crystal & case & functional & remark & log10 θ$_{eq}$ of the intact molecule at 250 °C, neglecting reactions \\
\hline
clean W(110) surface & HfCl4 adsorbed on a full inhibitor layer of trimethylamine (bound by NMe3 → C3H8N* + ½ H2; 3.4 per nm²), less one molecule per cell,, 1.48 nm² surface unit cell, gas-phase pressure of 10 Pa & transition-state theory on rev-vdW-DF2//r²SCAN+rVV10 & not checked against measurements; with estimated vibrations & -8.8 \\
TiN(100) (clean surface) & bis(ethylcyclopentadienyl)ruthenium adsorbed on a full inhibitor layer of pyridine (bound by pyridine → C5H4N* + ½ H2; 4.5 per nm²), less one molecule per cell,, 1.78 nm² surface unit cell, gas-phase pressure of 10 Pa & transition-state theory on rev-vdW-DF2//r²SCAN+rVV10 & not checked against measurements; its electronic state is in doubt; with estimated vibrations & -9.7 \\
amorphous HfO2 with 6.7 OH per nm² & FC6H4NH2 adsorbed, 1.19 nm² cell, gas at 10 Pa & transition-state theory on r²SCAN+rVV10 & not checked against measurements; one patch of a glass that a learned potential made & -1.6 \\
clean Mo(110) surface & Mo(CO)6 adsorbed on a full inhibitor layer of butylphosphonic acid (bound by BuPO3H2 → PC4H10O3* + ½ H2; 5.9 per nm²), less one molecule per cell,, 1.54 nm² surface unit cell, gas-phase pressure of 10 Pa & transition-state theory on r²SCAN+rVV10 & not checked against measurements; the reference layer relaxed to a lower form; with estimated vibrations & -9.1 \\
clean Ru(0001) surface & HfCl4 adsorbed on a full inhibitor layer of hexanethiol (bound by HexSH → C6H13S* + ½ H2; 5.7 per nm²), less one molecule per cell,, 1.57 nm² surface unit cell, gas-phase pressure of 10 Pa & transition-state theory on rev-vdW-DF2//r²SCAN+rVV10 & not checked against measurements; with estimated vibrations & -9.2 \\
amorphous Si$_{3}$N$_{4}$ surface with 4.3 NH$_{2}$ nm⁻² and 4.3 NH nm⁻² & W(CO)6 adsorbed, 1.16 nm² surface unit cell, gas-phase pressure of 10 Pa & transition-state theory on ωB97M-V//r²SCAN+rVV10 & not checked against measurements; one patch of a glass that a learned potential made; the slab has a lower form & -7.8 \\
a-SiO$_{2}$ with an OH site density of 4.1 sites/nm² & Mo(CO)6 adsorbed on a full inhibitor layer of 2,2,6,6-tetramethyl-3,5-heptanedione (enol) (bound by Hthd + OH* → C11H19O2* + H2O; 1.4 per nm²), less one molecule per cell,, 1.45 nm² surface unit cell, gas-phase pressure of 10 Pa & transition-state theory on optB88-vdW//r²SCAN+rVV10 & not checked against measurements; one patch of a glass that a learned potential made; the slab has a lower form; with estimated vibrations & -3.2 \\
amorphous Al2O3 with 7.2 OH per nm² & butylsilane adsorbed, 1.11 nm² cell, gas at 10 Pa & transition-state theory on HSE06-D3(BJ)//r²SCAN+rVV10 & not checked against measurements; includes a surface proton's move; one patch of a glass that a learned potential made; the slab has a lower form & -5.7 \\